Calculated properties

Q: What does HSE06 ΔSCF on r2SCAN+rVV10 geometries give for a surface O atom (bonded to Hf, and to Hf of the adsorbate; accepting an H bond from O; level with the adsorbate-free surface's top heavy atom) beside the adsorbed product of the step O-H* + Hf(OMe)4 → O-Hf(OMe)3* + MeOH on hydroxylated (-111) surface of monoclinic HfO2 with 2.3 terminal and 2.3 bridging OH groups per nm² (areal coverage of 0.76 per square nanometer) (remark: its lab check passed, but had no case like this; the product may have lower forms)?
A: The core-level O 1s binding energy (from the vacuum level of the adsorbate-free surface, calibrated to one measured line) is 535.02 eV and the core-level O 1s binding-energy shift (relative to the substrate's own line) is -0.17 eV.

Q: What does PBEsol ΔSCF on r2SCAN+rVV10 geometries give for an O atom (bonded to 3 Pt of the surface) of the adsorbed product of the step MoO2Cl2 → MoOCl2* + O* on bare Pt(111) (coverage 0.94 per nm²) (remark: its lab check passed, but had no case like this; the program warned about the relaxation's electronic state; the product may have lower forms)?
A: The core-level O 1s binding energy (from the Fermi level, calibrated to one measured line) is 530.26 eV.

Task: estimate the PBEsol ΔSCF on r2SCAN geometries result for an O atom (bonded to 1 Ti at 1.94 Å and 2 Hf at 2.02 to 2.29 Å; 5.2 Å from the defect's centre; 2.0 Å into the monoclinic HfO2(010) from the electrode's outer plane) at an O vacancy (4.3 Å into the monoclinic HfO2(010) from the electrode's outer plane) in a stack of monoclinic HfO2(010) slab contacted on both sides by TiN(001), with a surplus of 3.7 O atoms nm⁻² (remark: atoms' shifts narrowly missed their lab check; one small model of the interface; includes a wider rearrangement of the stack; the oxide's binding energies are probably too high).
Answer: core-level O 1s binding energy (from the Fermi level, calibrated to one measured line) 530.36 eV

Task: estimate the r2SCAN ΔSCF on r2SCAN+rVV10 geometries result for a surface O atom (bonded to 3 In, and to Si of the adsorbate; 0.2 Å above the adsorbate-free surface's top heavy atom) beside reacted SiMe3Cl (split into C3H9Si (on O) and Cl (on In)) on bixbyite In2O3 exposing an adsorbate-free (111) plane (areal coverage of 0.56 per square nanometer) (remark: its lab check passed, but had no case like this; other products may be lower).
Answer: core-level O 1s binding energy (from the vacuum level of the adsorbate-free surface, calibrated to one measured line) 535.90 eV, core-level O 1s binding-energy shift (relative to the substrate's own line) 0.96 eV, initial-state part of the O 1s shift (relative to the substrate's own line) 0.43 eV and final-state (screening) part of the O 1s shift (relative to the substrate's own line) 0.53 eV

Q: What does PBEsol ΔSCF on r2SCAN+rVV10 geometries give for a surface O atom (bonded to H and 2 Al, and to Al of the adsorbate; donating 2 H bonds to O; 0.1 Å above the adsorbate-free surface's top heavy atom) beside the adsorbed product of the step O-H* + AlMe2(OiPr) → O-AlMe(OiPr)* + CH4 on hydroxyl-covered (0001) face of alpha-Al2O3 bearing 15.3 bridged OH groups per square nanometre (areal coverage of 0.73 per square nanometer) (remark: its lab check passed, but had no case like this; the product may have lower forms)?
A: The core-level O 1s binding energy (from the vacuum level of the adsorbate-free surface, calibrated to one measured line) is 536.18 eV and the core-level O 1s binding-energy shift (relative to the substrate's own line) is 1.84 eV.

Task: estimate the HSE06 ΔSCF on r2SCAN+rVV10 geometries result for an O atom (in C3H9OSi; bonded to C and Si; accepting an H bond from O) of the adsorbed product of the step O-H* + SiMe3(OMe) → O-SiMe2(OMe)* + CH4 on amorphous SiO2 surface at a coverage of 4.1 OH per nm² (areal coverage of 0.69 per square nanometer) (remark: its lab check passed, but had no case like this; one small patch, and a learned potential made the glass; the surface is metastable, as it has a lower form; the product may have lower forms).
Answer: core-level O 1s binding energy (from the vacuum level of the adsorbate-free surface, calibrated to one measured line) 538.24 eV and core-level O 1s binding-energy shift (relative to the substrate's own line) 0.07 eV

Q: What does r2SCAN ΔSCF on r2SCAN+rVV10 geometries give for a surface O atom (bonded to H, and to B of the adsorbate; donating an H bond to O; 0.7 Å above the adsorbate-free surface's top heavy atom) beside reacted BCl3 (split into BCl2HO (with OH from the slab, with no bond to the surface) and Cl (on Si)) on (OH + H)/Si(100)-(2×1) (one pair per dimer, all OH on one side of the row) (areal coverage of 0.85 per square nanometer) (remark: its lab check passed, but had no case like this; other products may be lower)?
A: The core-level O 1s binding energy (from the vacuum level of the adsorbate-free surface, calibrated to one measured line) is 537.05 eV.

Task: estimate the r2SCAN ΔSCF on r2SCAN+rVV10 geometries result for an O atom (bonded to H and C, and to Al of the surface) of intact adsorbed iPrOH on bare NiAl(110) (coverage 1.08 per nm²) (remark: its lab check passed, but had no case like this).
Answer: core-level O 1s binding energy (from the Fermi level, calibrated to one measured line) 533.63 eV

Task: estimate the r2SCAN ΔSCF on r2SCAN+rVV10 geometries result for an O atom (bonded to H and C, and to Ti of the surface) of intact adsorbed iPrOH on TiO2(001) (anatase, hydroxylated, terminal OH at 4.7 nm⁻²) (areal coverage of 0.78 per square nanometer) (remark: the real surface's full reconstruction is left out).
Answer: core-level O 1s binding energy (from the vacuum level of the adsorbate-free surface, calibrated to one measured line) 538.81 eV, core-level O 1s binding-energy shift (relative to the substrate's own line) 3.16 eV, initial-state part of the O 1s shift (relative to the substrate's own line) 1.30 eV and final-state (screening) part of the O 1s shift (relative to the substrate's own line) 1.86 eV

Q: What does r2SCAN ΔSCF on r2SCAN+rVV10 geometries give for a surface O atom (bonded to H and Ga, and to Hf of the adsorbate; 0.3 Å below the adsorbate-free surface's top heavy atom; one of 2 alike) beside the adsorbed product of the step O-H* + Hf(NEtMe)4 → O-Hf(NEtMe)3* + HNEtMe on hydroxyl-covered β-Ga2O3(010) slab with 5.8 terminal and 5.8 bridging OH per nm² of surface (areal coverage of 0.73 per square nanometer) (remark: its lab check passed, but had no case like this; the product may have lower forms)?
A: The core-level O 1s binding energy (from the vacuum level of the adsorbate-free surface, calibrated to one measured line) is 536.70 eV, the core-level O 1s binding-energy shift (relative to the substrate's own line) is 0.96 eV, the initial-state part of the O 1s shift (relative to the substrate's own line) is 0.15 eV and the final-state (screening) part of the O 1s shift (relative to the substrate's own line) is 0.81 eV.

Task: estimate the r2SCAN ΔSCF on r2SCAN+rVV10 geometries result for an O atom (bonded to C and Si, and to W of the surface) of intact adsorbed SiMe3(OMe) on clean W(110) (areal coverage of 0.88 per square nanometer) (remark: its lab check passed, but had no case like this).
Answer: core-level O 1s binding energy (from the Fermi level, calibrated to one measured line) 532.99 eV

Q: What does RPBE ΔSCF on r2SCAN+rVV10 geometries give for a surface O atom (bonded to Ir, and to Si of the adsorbate; 0.8 Å above the adsorbate-free surface's top heavy atom) beside reacted SiCl4 (split into Cl3Si (on Ir and O) and Cl (on Ir)) on Ir(111), with a quarter layer of O in fcc hollows (2×2) (coverage 0.98 per nm²) (remark: its lab check passed, but had no case like this; other products may be lower)?
A: The core-level O 1s binding energy (from the Fermi level, calibrated to one measured line) is 529.91 eV.

Q: What does r2SCAN ΔSCF on r2SCAN+rVV10 geometries give for fluorinated monoclinic ZrO2(-111), with 18.0 F per nm² (remark: its lab check passed, but had no case like this; the surface is metastable, as it has a lower form)?
A: The core-level O 1s binding energy (interior line, about 5 Å deep, from the vacuum level, calibrated to one measured line) is 537.51 eV.

Q: What does r2SCAN ΔSCF on r2SCAN+rVV10 geometries give for an O atom (bonded to 3 Co of the surface; one of 3 alike) of reacted O3 (split into 3 × O (on Co)) on bare Co(0001) (coverage 1.19 per nm²) (remark: other products may be lower)?
A: The core-level O 1s binding energy (from the Fermi level, calibrated to one measured line) is 529.22 eV.

Q: What does HSE06 ΔSCF on r2SCAN+rVV10 geometries give for a surface O atom (bonded to H and In, and to Ga of the adsorbate; donating an H bond to O; 0.1 Å above the adsorbate-free surface's top heavy atom) beside reacted GaCl3 (split into Cl2Ga (on O) and Cl (on Zn)) on amorphous InGaZnO4 surface at a coverage of 6.9 OH per nm² (areal coverage of 0.86 per square nanometer) (remark: its lab check passed, but had no case like this; one small patch, and a learned potential made the glass; the surface is metastable, as it has a lower form; other products may be lower)?
A: The core-level O 1s binding energy (from the vacuum level of the adsorbate-free surface, calibrated to one measured line) is 537.41 eV and the core-level O 1s binding-energy shift (relative to the substrate's own line) is 2.87 eV.

Task: estimate the RPBE ΔSCF on r2SCAN+rVV10 geometries result for an O atom (bonded to H, and to 3 Mo of the surface) of intact adsorbed OH on Mo(110), with half a layer of O in threefold hollows (2×1) (coverage 0.89 per nm²).
Answer: core-level O 1s binding energy (from the Fermi level, calibrated to one measured line) 532.09 eV